Calculated properties

Cd2Hg3S3Se2 [Imm2], neutral Li interstitial (Li_i), 30-atom cell, from the pure elements; DFT-r2SCAN; ΔE_f: -0.8 eV
LaAuOS [Cmme], neutral native Au interstitial (Au_i), 32-atom cell, from the pure elements; DFT-r2SCAN; ΔE_f: 3.3 eV
ScHfAl4 [F-43m], neutral Sc-on-Al antisite (Sc_Al), 48-atom cell, from the pure elements; r2SCAN+SOC (remark: doubtful: it includes the strain energy of another functional's geometry); ΔE_f: 1.6 eV
Ca2La3Sn3 [P63/mcm], neutral Sn-site vacancy (V_Sn), 32-atom cell, from the pure elements; r2SCAN+rVV10; ΔE_f: 3.1 eV